With DFT (r2SCAN), we obtain for a Zn atom (bonded to 4 O; 3.24 Å from the defect) at interstitial H (charge -1; as a hydroxyl; nearest metals Zn at 2.6 Å, In at 2.7 Å, Ga at 2.7 Å, Zn at 2.8 Å and Ga at 2.9 Å) in low-density amorphous InGaZnO4 (4.75 g/cm³) (remark: such values missed their lab check; a learned potential made the glass; metals trap two of the electrons, and in HSE06 such forms are almost never as stable as charge +1; includes a lasting rearrangement of the glass) a quadrupole coupling C_Q of ⁶⁷Zn of 30.0 MHz and a field-gradient asymmetry η of 0.52.